Computed values

r²SCAN gives BaFe2C2 in I4/mmm (+1.5% biaxial strain in the (001) plane) a unit-cell parameter a of 3.555 Å, a cell parameter along the c axis of 11.12 Å, a calculated density of 6.448 g/cc, an average nearest-neighbour interatomic distance of 2.183 Å, a shortest Fe–X distance (X in the first shell) of 1.915 Å and a distance from Fe to its farthest first-shell neighbor of 1.915 Å.
mBEEF gives AgPt2Ga in I4/mmm (on the lattice of MgPt2Ga) a density of states N(E) averaged over approximately EF ± 0.2 eV of 0.247 states/eV per atom and a mean magnitude of the group velocity on the Fermi surface of 10.22 10⁵ m/s.
HSE gives Ir₂In₂B in Immm a Debye temperature derived from elastic moduli of 311.5 K.
r²SCAN gives ordered Ga₀.₂Al₀.₈P in I-4m2 (on the lattice of GaAl4As5) an average nearest-neighbour interatomic distance of 2.457 Å and an average distance from the P site to its 4 nearest neighbors of 2.458 Å.
GGA-PBEsol predicts that TiZrNi in I4mm has a density of states N(E) averaged over approximately EF ± 0.2 eV of 1.110 states/eV per atom, a mean magnitude of the group velocity on the Fermi surface of 2.458 10⁵ m/s, a VRH shear modulus G of 44.93 GPa, a Young's modulus (Voigt–Reuss–Hill average) of 121.6 GPa, a stiffness matrix element C11 of 211.4 GPa and a stiffness matrix element C12 of 91.47 GPa.
r²SCAN gives CaNiAlSi2 in I-4m2 a density of states N(E) averaged over approximately EF ± 0.2 eV of 0.236 states/eV per atom.
PET-OMAD-S+D3(BJ) (machine-learned potential) gives Pt2BrCl5I2 in Cm a volume per atom of 23.3 Å3/atom.
r²SCAN gives Co₂PdSn₄ in R-3m (+1.5% biaxial strain in the (0001) plane) (remark: without LO-TO splitting) a highest Γ-point phonon frequency of 206 1/cm.